{"formula": "Y2WC2", "sg": "P42/mnm", "xc": "r²SCAN", "N(E_F) [per eV per atom]": 0.38}
{"formula": "LaPtSn3", "sg": "P21/m", "xc": "r²SCAN", "average volume per atom [Å3/atom]": 26}
{"formula": "HgInBF4", "sg": "C2/m", "xc": "HSE06", "calculated band-gap energy [eV]": 1.0}
{"formula": "C11H19N3O3", "sg": "P1", "xc": "r2SCAN+rVV10 shifted to the HSE06 gap", "energy at which direct absorption first reaches 1 per micrometre [eV]": 6.32, "calculated blueshift of the absorption onset from the bandgap [eV]": 0.16, "energy at which direct absorption first reaches 10 per micrometre [eV]": 6.37, "α_dir(589 nm) [per μm]": 0.00, "photovoltaic efficiency limit of a 0.5 μm film from direct optical transitions [%]": 0.0}
{"formula": "Li2Tm3Ge3", "sg": "Cmcm", "xc": "r²SCAN", "mean Li Bader volume [Å^3]": 3.4, "mean Tm Bader volume [Å^3]": 18.7, "mean Ge Bader volume [Å^3]": 32.5}
{"formula": "YRh4Ag", "sg": "F-43m", "xc": "r²SCAN", "calculated band-gap energy [eV]": 0.0}
{"formula": "Au3In4", "sg": "C2/m", "xc": "r²SCAN", "wavelength of the reflectance dip [nm]": 610, "reflectance at the dip [%]": 70}
{"formula": "LaPd4Ag2", "sg": "I4/mmm", "xc": "r²SCAN", "absorptive part of the interband relative permittivity at 0.5 eV": 54, "absorptive part of the interband relative permittivity at 0.75 eV": 35, "absorptive part of the interband relative permittivity at 1 eV": 36, "absorptive part of the interband relative permittivity at 1.25 eV": 31, "absorptive part of the interband relative permittivity at 1.5 eV": 20, "absorptive part of the interband relative permittivity at 2 eV": 17}
{"formula": "BaPtAg2", "sg": "R3m", "xc": "r²SCAN", "Ba 5d PDOS at E_F (states/eV/Ba atom)": 0.48, "Pt 5d PDOS at E_F (states/eV/Pt atom)": 0.27, "Ag 4d PDOS at E_F (states/eV/Ag atom)": 0.064}
{"formula": "C9H7N3O", "sg": "C2/c", "xc": "r2SCAN + SOC", "r2SCAN band gap with spin-orbit coupling [eV]": 2.70}
{"formula": "Ca4Mn3SbO12", "sg": "P-1", "xc": "r2SCAN+U", "calculated band-gap energy [eV]": 0.0}
{"formula": "Ca2Zn6Sn", "sg": "P-3m1", "xc": "r²SCAN", "Ca 3d PDOS at E_F (states/eV/Ca atom)": 0.44, "Zn 3d PDOS at E_F (states/eV/Zn atom)": 0.006, "Sn 5s PDOS at E_F (states/eV/Sn atom)": 0.029, "Sn 5p PDOS at E_F (states/eV/Sn atom)": 0.27}
{"formula": "Ca2La4Ti5O18", "sg": "R-3m", "xc": "r²SCAN", "energy separation ΔE to the next valence band [eV]": 0.00}
{"formula": "Na2MgPo2", "sg": "Ibam", "xc": "r2SCAN+rVV10 shifted to the HSE06 gap", "n(0)": 2.46, "clamped-ion dielectric permittivity ε(∞)": 6.04, "n at 589 nm": 2.81, "optical birefringence (λ → ∞)": 0.042, "Δn(589 nm)": 0.046, "energy at which direct absorption first reaches 1 per micrometre [eV]": 1.92}
{"formula": "La3RuAu", "sg": "Pnma", "xc": "r²SCAN", "maximum ρλ over the transport axes [×10⁻¹⁶ Ω m²]": 39.7}
{"formula": "MnTiSe3", "sg": "P21/m", "xc": "r2SCAN+rVV10", "b-axis electron effective mass [m_e]": 0.56, "electron effective mass along c [m_e]": 1.7, "m_e* (⊥ bc) [m_e]": 33}
{"formula": "NiMo2Re2S8", "sg": "Imm2", "xc": "r²SCAN", "electron effective mass along c [m_e]": 1.5, "b-axis electron effective mass [m_e]": 2.7, "effective electron mass in the a direction [m_e]": 2.8}
{"formula": "LiCeCu2P2", "sg": "P-3m1", "xc": "r²SCAN", "asymmetry parameter of the electric field gradient at P": 0.00}
{"formula": "HgSnS", "sg": "Cmcm", "xc": "r2SCAN+rVV10", "elastic constant C44 [GPa]": 5.6, "elastic constant C55 [GPa]": 11.0, "elastic constant C66 [GPa]": 18.4}
{"formula": "LiSrCoF6", "sg": "P21/c", "xc": "r2SCAN+U", "largest spin magnetic moment in an atom-centered sphere [μ_B]": 3.13, "energy of the most stable non-altermagnetic spin configuration with respect to the most stable altermagnetic one [meV per magnetic atom]": -0.3}
{"formula": "Ni2Mn3Ti(PO4)6", "sg": "P1", "xc": "r2SCAN+U", "elastic constant C44 [GPa]": 58.8, "elastic constant C55 [GPa]": 61.5, "elastic constant C66 [GPa]": 34.7, "elastic constant C14 [GPa]": -0.2, "elastic constant C15 [GPa]": 5.4, "elastic constant C16 [GPa]": 1.8}
{"formula": "Sc4NiPdCu2", "sg": "R-3m", "xc": "r²SCAN", "elastic constant C11 [GPa]": 163, "elastic constant C12 [GPa]": 82.3, "elastic constant C13 [GPa]": 77.7, "elastic constant C33 [GPa]": 166, "elastic constant C44 [GPa]": 38.6, "elastic constant C14 [GPa]": -4.3}
{"formula": "Pd14AuZn", "sg": "Amm2", "xc": "r²SCAN", "saturation magnetization [T]": 0.20, "spin polarization at E_F [%]": -65}
{"formula": "FePd3", "sg": "P63/mmc", "xc": "r²SCAN", "CIELAB lightness L*": 85, "CIE 1976 a* coordinate": 0.00, "CIELAB b*": 3, "colour coordinate C* (CIELAB)": 3}